crystal  space group  system  method  remark  result
hydroxylated (001) surface of monoclinic ZrO₂ with 7.5 bridging OH groups per nm²  -  band of the O-H stretch of hydrogen-bonded OH bonded to two Zr (the higher in wavenumber of 2 such; 2 modes per cell) at the reacting site after the step O-H* + SiMe3(NMe2) → O-SiMe3* + HNMe2, 1.1 nm² cell  rev-vdW-DF2  not checked against measurements; the product may have lower forms  surface-normal component of the infrared intensity per cell 1.4 km/mol
SiO₂ on (110)-oriented Si  -  Si dangling bond (backed by three Si, a centre of the Pb family) near the interface, 0.9 Å into the Si from interface 1, total charge 0, reaction: Si• + H2 → Si-H + H  r2SCAN  one path at one site in one model; the same calculation in HSE06 missed its lab check  ΔE_rxn (separated reactants → separated products) 1.22 eV
amorphous mixed oxide of indium, gallium and zinc in the atomic proportions 3:1:2  -  O atom (bonded to 2 In, 1 Ga and 1 Zn; 3.45 Å from the defect) at interstitial H (charge +1; as a hydroxyl; nearest metals In at 2.5 Å, Ga at 2.5 Å, In at 2.6 Å, In at 2.7 Å and Zn at 2.8 Å)  HSE06 on r2SCAN geometries  such values missed their lab check; a learned potential made the glass  C_Q(¹⁷O) -2.83 MHz
amorphous form of Ga₂O₃  -  O atom (bonded to 3 Ga at 1.83 to 1.98 Å), defect-free, quenched sample 7  HSE06 on r2SCAN geometries  such values missed their lab check; a learned potential made the glass  C_Q(¹⁷O) 4.90 MHz
boron nitride  F-43m, no. 216  (100) surface, 18.0 Å slab, relaxed in the 1×1 cell, cut between atomic planes 0.90 Å apart, with B outermost on one side and N on the other  r2SCAN  may depend on the slab's thickness  vacuum work function (on the side cut with B outermost) 6.48 eV; vacuum work function (on the side cut with N outermost) 7.87 eV
hydroxylated wurtzite ZnO(0001), with 5.6 bridging OH per nm²  -  surface Zn atom (bonded to 4 O; 1.4 Å below the adsorbate-free surface's top heavy atom) beside the adsorbed product of the step O-ZnEt* + OH → O-Zn(OH)* + Et (earlier: ZnEt2 binds at O-H and loses Et as C2H6), coverage 0.92 per nm²  r2SCAN ΔSCF on r2SCAN+rVV10 geometries  its lab check passed, but had no case like this; the slab has an unscreened polarization field; the slab's own field lowers the top's lines by roughly 0.2 eV against the substrate's; its calibration, in a metal, may not carry over; the product may have lower forms  Zn 2p3/2 binding energy (referenced to the vacuum level of the adsorbate-free surface, calibrated to one measured line) 1024.75 eV
Cu3Sn  Pmmn  cleavage on the (001) plane, D0a structure, axes b < c < a, cut between atomic planes 1.51 Å apart, with Sn outermost on both sides  r2SCAN  -  tensile stress across the cleavage plane when rigidly opened by 0.15 Å 6.59 GPa; tensile stress across the cleavage plane when rigidly opened by 0.3 Å 10.5 GPa; tensile stress across the cleavage plane when rigidly opened by 0.45 Å 11.7 GPa; tensile stress across the cleavage plane when rigidly opened by 0.51 Å 11.8 GPa; tensile stress across the cleavage plane when rigidly opened by 0.6 Å 11.7 GPa; tensile stress across the cleavage plane when rigidly opened by 0.8 Å 11.1 GPa
conversion of [B(H₃SiO₄)(OH)₂] to [B(H₃SiO₄)₂(OH)] in water with uptake of H₄SiO₄ and release of H₂O  -  ligand, in any protonation state: silicate  ωB97M-V/SMD//B3LYP-D4 with 12 explicit outer waters plus a DLPNO-CCSD(T) correction found without them  not checked against measurements, and ωB97M-V/SMD's mean absolute error on binding constants is 2.5 log units  log10 equilibrium constant (25 °C) -2.2
cadmium telluride  -  Re_Cd defect, net spin 0 μB at charge +1 and 1 μB at charge 0, in a metastable form at charge 0  r2SCAN + one-dimensional multiphonon theory with HSE06 coupling  a lower electronic state was found; other routes probably dominate; such values missed their lab check badly, and real capture can be far faster  σn (direct multiphonon, 300 K, q = +1) 1.1e-16 cm²
gaseous GeH2(NMe2)  -  name: (dimethylamido)dihydridogermanium  binary-encounter-Bethe (BEB) theory on Hartree-Fock orbitals with an ωB97M-V threshold  this method missed its lab check  σ_max (total electron-impact ionization) 12.0 Å²
baddeleyite-type hafnia  -  Si_Hf-Ta_Hf complex, charge 0, C1 symmetry, local vibrational mode: the 2nd highest of 2, mainly a stretch of O-Si  r2SCAN  its lab check passed, but had no case like this; may lie within the host's longitudinal optical band  harmonic vibrational frequency shift on substituting ³⁰Si for the defect's ²⁸Si -5.5 cm-1
P21/c Hf₀.₅Zr₀.₅O₂ co-doped with 6.25% Al on the cation sublattice and 3.12% H on the anion sublattice  -  stress-free, one quasi-random Hf15Zr15Al2O62H2 cell  r2SCAN+rVV10  not checked against measurements  ΔE vs. Pca2_1 -29.4 meV per formula unit
amorphous phase of InGaZnO₄ (3 K/ps quench)  -  O atom (bonded to 2 In and 1 Ga; 3.13 Å from the defect) at interstitial H (charge +1; as a hydroxyl; nearest metals In at 2.6 Å, In at 2.6 Å, In at 2.6 Å, Zn at 2.7 Å and Zn at 3.0 Å)  r2SCAN  such values missed their lab check; a learned potential made the glass  C_Q(¹⁷O) 4.91 MHz; ηQ 0.22
MgF₂ surface with (110) orientation  -  ligand transfer F* + AlCl(CH3)2 → Cl* + AlF(CH3)2, which hands Cl to a top Mg atom (originally bonded to 5 F), 1.58 nm² cell  RPBE//r2SCAN+rVV10  not checked against measurements  adsorption energy of the reactant in the initial state, negative when bound -0.87 eV
amorphous In-Ga-Zn oxide (In:Ga:Zn = 3:1:1)  -  Zn atom (bonded to 4 O; 4.00 Å from the defect) at an O vacancy holding two H (charge +2; as one H on metal and a hydroxyl; the missing O was bonded to 4 In; nearest metals In at 2.1 Å, In at 2.5 Å, In at 2.6 Å, In at 3.1 Å and In at 3.7 Å)  r2SCAN  such values missed their lab check; a learned potential made the glass  electric quadrupole interaction constant C_Q(⁶⁷Zn) 19.9 MHz; ηQ 0.42
bixbyite In2O3  Ia-3  N on O's site next to Sn on In's site, charge 0, C1 symmetry, local vibrational mode: the only one  HSE06 at r2SCAN's lattice  its lab check passed, but had no case like this  ω_harm 712 cm-1